Calculated properties

When a Zn atom (bonded to 4 O; 3.79 Å from the defect) at interstitial H (charge +1; as a hydroxyl; nearest metals Zn at 2.2 Å, Ga at 2.4 Å, Zn at 2.6 Å, Zn at 2.7 Å and In at 2.7 Å) in a-InGaZnO4 cooled at a rate of 270 × 10¹² K/s is calculated with LAK on r²SCAN geometries (remark: such values missed their lab check; a learned potential made the glass), the ⁶⁷Zn quadrupole coupling constant (C_Q) is 21.9 MHz.